{"compound": "L12 Pd3Fe", "space_group": "No. 221", "system": "chromium substitutional on iron, 1/8 substitution", "method": "PBE", "mean density of states in a window of roughly ±0.4 eV centred on E_F [states/eV per atom]": 1.036, "spin polarization near the Fermi level [%]": -32.81, "cell spin magnetic moment [μ_B]": 33.59, "largest atomic spin magnetic moment [μ_B]": 3.317}
{"compound": "CuAlH4(100) slab", "space_group": "No. 65", "system": "film thickness 8.8 Å", "method": "WC", "vacuum work function [eV]": 4.18}
{"compound": "hexagonal perovskite Ba3CaRu2O9", "system": "neutral ruthenium vacancy defect, 30 atoms per supercell", "method": "r2SCAN", "remark": "doubtful", "cell spin magnetic moment [μ_B]": 8}
{"compound": "CaFCl", "system": "neutral fluorine vacancy defect (site 1 of 3) in a sheet, 36-atom cell, chemical potentials of the pure elements", "method": "SevenNet-l3i5 (machine-learned potential)", "E_form [eV]": 4.46}
{"compound": "Ce2BiO2(101) slab", "space_group": "No. 139", "system": "film thickness 3.8 Å", "method": "PBEsol", "surface energy σ [J/m2]": 0.91}
{"compound": "PdNi2(001) slab", "space_group": "No. 15", "system": "film thickness 6.3 Å", "method": "PBEsol", "mean density of states in a window of roughly ±0.2 eV centred on E_F [states/eV per atom]": 1.842, "spin polarization near the Fermi level [%]": -83.13, "largest atomic spin magnetic moment [μ_B]": 0.797}
{"compound": "AgCuIn2S4", "space_group": "No. 82", "system": "neutral silver vacancy defect, 32-atom cell, chemical potentials of the pure elements", "method": "PET-OMat-S (machine-learned potential)", "E_form [eV]": 0.57}
{"compound": "CoNiSi4", "space_group": "P4/mmm", "system": "(101) surface, 9.2 Å film", "method": "PBE", "mean density of states in a window of roughly ±0.2 eV centred on E_F [states/eV per atom]": 0.220}
{"compound": "SiC", "space_group": "No. 44", "system": "boron substitutional on carbon, doped at 1 in 16, biaxially strained by +2.25% in the (110) plane", "method": "PBE", "remark": "doubtful", "ΔE_sub [eV]": 1.91}
{"compound": "MgZnO2", "space_group": "No. 166", "system": "chlorine substitutional on oxygen, 1/14 substitution", "method": "PBE", "ΔE_sub [eV]": 4.70}
{"compound": "delafossite PdCoO2(11-20) slab", "system": "film thickness 8.4 Å", "method": "PBEsol", "surface energy σ [J/m2]": 1.76}
{"compound": "YP(001) slab", "space_group": "No. 225", "system": "film thickness 14.0 Å", "method": "PBEsol", "vacuum work function [eV]": 4.13}
{"compound": "A-type Y2O3(11-20) slab", "space_group": "No. 164", "system": "film thickness 5.5 Å", "method": "HSE06@PBE", "conduction band minimum below the vacuum level [eV]": 1.45, "expt.": "Y2O3 (Ia-3): electron affinity = 1.84 eV"}
{"compound": "NaSi2N3(110) slab", "space_group": "No. 36", "system": "film thickness 4.8 Å", "method": "HSE06@PBE", "calculated smallest direct gap [eV]": 4.242}
{"compound": "NiAs-type SnCu(10-10) slab", "system": "film thickness 3.5 Å", "method": "PBE+D3(BJ)", "vacuum work function [eV]": 4.22}
{"compound": "TlInSe2", "space_group": "No. 140", "method": "LDA", "formation energy from the elements [eV atom⁻¹]": -0.47}